crystal; space group; case; functional; result
trigonal ordered ZrSe1.6Te0.4; P3m1; (0001)-plane biaxial strain: -3%; optB88-vdW; DOS within ~0.4 eV of E_F 0.230 states/eV per atom
monoclinic Bi2WO6; C2/m; -; DFT (PBEsol); computed electronic band gap 1.9 eV